Compound  Case  Functional  Remark  Work function Φ [eV]
GeYSbTe4  sheet  GGA-PBEsol  doubtful  5.10
MoReSe4  2D sheet  GGA-PBEsol  -  4.32
WSeTe  2D sheet  vdW-DF2  -  5.07
MoSnSSe3  2D sheet  r2SCAN+SOC  doubtful  5.37
ordered W0.5Mo0.5O3  2D sheet, -3% in-plane biaxial strain  GGA-PBE  doubtful  7.86
CdSiSeTe2  2D sheet, uniaxial strain ε_yy = -0.5%, y in-plane and ⊥ shortest lattice vector  GGA-PBE  doubtful  4.66
ZrSeTe  2D sheet, uniaxial strain ε_yy = -1%, y in-plane and ⊥ shortest lattice vector  r²SCAN  -  4.93
NbWTe4  sheet, -1.5% biaxial strain in its plane  BLYP  -  4.64
ordered Sn0.5Ge0.5Bi2Se4  2D sheet, +1.2% in-plane biaxial strain  GGA-PBEsol  doubtful: the k-mesh, or the interpolation on it, may be too coarse  5.59
CoNiBr4  sheet, +0.75% biaxial strain in its plane  GGA-PBE  -  5.97
HfPtSe10  2D sheet, same cell size and shape as HfZrSe10  LDA  doubtful  5.28
HfSnSe2Te2  2D sheet  GGA-PBE  -  5.48
Re2S3Se  sheet  LDA  doubtful  4.91
LiS4Br  2D sheet  HSE  -  5.80
TaSe2  sheet  GGA-PBE  -  5.39
MoReS4  2D sheet, -1.6% in-plane biaxial strain  r²SCAN  -  4.63
MoReS2Te2  sheet, -1.2% uniaxial strain along a shortest lattice vector  GGA-PBEsol  doubtful  3.77
Ta2Se3S  sheet  GGA-PBE  doubtful  5.54
MoTe2 (molybdenum ditelluride)  2D sheet, uniaxial strain ε_yy = -1%, y in-plane and ⊥ shortest lattice vector  LDA  -  4.83
NbSSe  2D sheet, uniaxial strain ε_yy = +4.5%, y in-plane and ⊥ shortest lattice vector  r²SCAN  doubtful  5.79
C  sheet  PBE+D3(BJ)  -  4.25
HgGeS2  2D sheet  LDA  doubtful  5.81
TaWS2Se2  2D sheet  PW91  -  5.62
GeBi2Se2Te2  2D sheet, uniaxial strain ε_yy = +1%, y in-plane and ⊥ shortest lattice vector  GGA-PBE  doubtful  4.52
ordered Hf0.5Ti0.5SSe  2D sheet  GGA-PBEsol  -  5.50
CeTe3 (cerium tritelluride)  2D sheet, +2% in-plane biaxial strain  GGA-PBE  -  4.73
SnTiSe3Te  2D sheet  GGA-PBEsol  doubtful  5.20
Cl (chlorine)  2D sheet  rev-vdW-DF2  -  7.02
NbO2 (niobium dioxide)  2D sheet, uniaxially strained by +0.8% along a shortest lattice vector  rev-vdW-DF2  doubtful: the cells may differ in a second way, such as a distortion that only some of them made, so their differences needn't come from the stated change  7.68
Ge  sheet  GGA-PBE  doubtful  5.05
Ge2SSe3  sheet  GGA-PBE  doubtful  5.62
MoTeSe  2D sheet, same cell size and shape as SnTeSe  GGA-PBE  -  5.00